We ran transition-state theory on HSE06-D3(BJ)//r2SCAN+rVV10 on TiI4 adsorbed on OH-terminated amorphous SiO$_{2}$ (4.1 OH nm⁻²) (10 Pa gas pressure, 1.45 nm² cell) (remark: not checked against measurements; one patch of a glass that a learned potential made; the slab has a lower form) and found that its log10 of the equilibrium fractional coverage by the intact molecule, ignoring reactions (250 °C) is -4.8.